First-principles data

PBEsol+SOC predicts that CsRbIrCl4Br2 in No. 119 (ε_biax = +3.6% in the (001) plane) has a magnetization M of 0.04 μB per atom.
HSE06 predicts that V6NiP in No. 200 has a magnetization M of 0.53 μB per atom.
rev-vdW-DF2 predicts that CuIn2S4 in No. 186 has a magnetization M of 0.02 μB per atom.
rev-vdW-DF2 predicts that V2Pt3S4Se6 in P3m1 (-1.5% biaxial strain in the (0001) plane) has a magnetization M of 0.15 μB per atom.
GGA-PBEsol gives Fe5Al3 in Cmmm (+0.75% uniaxial strain along [001]) a magnetization M of 0.42 μB per atom.
GGA-PBEsol predicts that Ti2PtAl3 in P63/mmc (remark: doubtful) has a magnetization M of 0.04 μB per atom.
PBEsol+SOC gives VS2 in No. 42 a magnetization M of 0.25 μB per atom.
GGA-PBEsol predicts that MnAlPb in No. 129 has a magnetization M of 0.74 μB per atom.